First-principles data

When WMo3S8 (Cm) (+2% uniaxial strain along [010]) is calculated with PBE+D3(BJ), the longest distance from W to its first shell of neighbours is 2.415 Å and the mean transverse strain is -0.435 %.
We ran DFT-PBEsol on WS3 (Imma) (+1% biaxial strain parallel to (010)) and found that its longest distance from W to its first shell of neighbours is 2.369 Å and its strain normal to the (010) plane is -0.550 %.
We ran DFT-PBEsol on Hf4ZrW3C8 (Cm) (+1.2% biaxial strain in the (001) plane) and found that its longest distance from W to its first shell of neighbours is 2.358 Å and its strain normal to the (001) plane is -0.775 %.
We ran DFT-PBEsol on WMo (Cmmm) (-2% biaxial strain in the (100) plane) and found that its longest distance from W to its first shell of neighbours is 2.703 Å and its strain normal to the (100) plane is 1.540 %.
When ordered W0.75Mo0.25Te2 (Pm) (+3% biaxial strain parallel to (001)) is calculated with PBE+D3(BJ), the longest distance from W to its first shell of neighbours is 2.939 Å and the strain normal to the (001) plane is -2.907 %.
When Nb2W2Mo (Cm) (+1.5% biaxial strain in the (001) plane) is calculated with DFT (r2SCAN), the longest distance from W to its first shell of neighbours is 2.831 Å and the strain normal to the (001) plane is -1.473 %.
We ran DFT (r2SCAN) on ordered W0.75Mo0.25Si2 (Cmmm) and found that its longest distance from W to its first shell of neighbours is 2.615 Å.
We ran DFT-PBEsol on Ti2WMoSi4 (Pmm2) (+1.5% biaxial strain parallel to (001)) and found that its longest distance from W to its first shell of neighbours is 3.095 Å and its strain normal to the (001) plane is -1.531 %.
We ran rVV10 on ordered W0.25Mo0.75O3 (Pm) (+1.5% biaxial strain parallel to (001)) and found that its longest distance from W to its first shell of neighbours is 2.180 Å and its strain normal to the (001) plane is -2.163 %.
We ran r2SCAN+D3(BJ) on Nb2WMoS8 (Pmm2) and found that its longest distance from W to its first shell of neighbours is 2.420 Å.
We ran DFT-PBEsol on orthorhombic W2C (ε_[001] = +1.6%, uniaxial) and found that its longest distance from W to its first shell of neighbours is 2.115 Å and its mean transverse strain is -0.455 %.
We ran PBE+D3(BJ) on W2O3S3 (Cmm2) (ε_[010] = -0.5%, uniaxial) and found that its longest distance from W to its first shell of neighbours is 2.350 Å and its mean transverse strain is 0.656 %.
We ran DFT (r2SCAN) on TiV2W3N6 (Imm2) (ε_[001] = -1.5%, uniaxial) and found that its longest distance from W to its first shell of neighbours is 2.142 Å and its mean transverse strain is 0.303 %.
We ran DFT-PBEsol on W2MoSi6 (C222) (-1% biaxial strain parallel to (001)) and found that its longest distance from W to its first shell of neighbours is 2.636 Å and its strain normal to the (001) plane is 0.657 %.
We ran PBE+D3(BJ) on ordered WS0.5Se1.5 (Pmn21) (-1.5% biaxial strain parallel to (001)) and found that its longest distance from W to its first shell of neighbours is 2.531 Å and its strain normal to the (001) plane is 0.583 %.
We ran DFT-PBE on TaWMo2 (P2/m) (-1% biaxial strain parallel to (001)) and found that its longest distance from W to its first shell of neighbours is 2.803 Å and its strain normal to the (001) plane is 0.983 %.
When TiW (Cmmm) (-2% biaxial strain parallel to (001)) is calculated with DFT-PBEsol, the longest distance from W to its first shell of neighbours is 2.734 Å and the strain normal to the (001) plane is 2.221 %.
We ran DFT-PBEsol on WC3O8 (C2) (at 4 GPa) and found that its longest distance from W to its first shell of neighbours is 1.980 Å and its change in volume is -3.240 %.
We ran DFT-PBE on ZrWGe4 (P2) (+1.5% biaxial strain parallel to (001)) and found that its longest distance from W to its first shell of neighbours is 2.964 Å and its strain normal to the (001) plane is -0.717 %.
When Ti2W5 (Fmmm) is calculated with DFT-PBEsol, the longest distance from W to its first shell of neighbours is 2.739 Å.
When NbWSi4 (C2/m) (+0.75% uniaxial strain along [010]) is calculated with DFT-PBE, the longest distance from W to its first shell of neighbours is 2.680 Å and the mean transverse strain is -0.201 %.
When W3VS8 (Imm2) (ε_[100] = +1%, uniaxial) is calculated with PBE+D3(BJ), the longest distance from W to its first shell of neighbours is 2.411 Å and the mean transverse strain is -0.166 %.
We ran PBE+D3(BJ) on W2MoVS8 (Pmm2) and found that its longest distance from W to its first shell of neighbours is 2.403 Å.
When ordered W0.5Mo0.5Se2 (Pmma) is calculated with PBE+D3(BJ), the longest distance from W to its first shell of neighbours is 2.534 Å.
We ran DFT-PBEsol on ordered WGe0.5Si1.5 (Cmmm) (ε_[100] = -3%, uniaxial) and found that its longest distance from W to its first shell of neighbours is 2.675 Å and its mean transverse strain is 0.655 %.
When W4Se5S3 (Cm) (-1.2% biaxial strain in the (100) plane) is calculated with PBE+D3(BJ), the longest distance from W to its first shell of neighbours is 2.534 Å and the strain normal to the (100) plane is 0.443 %.
We ran DFT-PBE on Ta3W4Ag (Pm) (ε_[010] = +0.5%, uniaxial) and found that its longest distance from W to its first shell of neighbours is 3.330 Å and its mean transverse strain is -0.162 %.
We ran DFT (r2SCAN) on WGeSi (Cmcm) (+2% biaxial strain parallel to (010)) and found that its longest distance from W to its first shell of neighbours is 2.707 Å and its strain normal to the (010) plane is -0.708 %.
We ran PBE+D3(BJ) on NbW2MoS8 (Imm2) (-4.5% uniaxial strain along [001]) and found that its longest distance from W to its first shell of neighbours is 2.415 Å and its mean transverse strain is 0.862 %.
We ran DFT (r2SCAN) on W3Re (Immm) (ε_[010] = +0.8%, uniaxial) and found that its longest distance from W to its first shell of neighbours is 2.743 Å and its mean transverse strain is -0.226 %.
When WTiSi2 (Imm2) (+1% uniaxial strain along [001]) is calculated with DFT-PBEsol, the longest distance from W to its first shell of neighbours is 3.080 Å and the mean transverse strain is -0.263 %.
We ran PBE+D3(BJ) on ordered WS1.5Se0.5 (Cm) (under 2 GPa) and found that its longest distance from W to its first shell of neighbours is 2.524 Å and its change in volume is -3.390 %.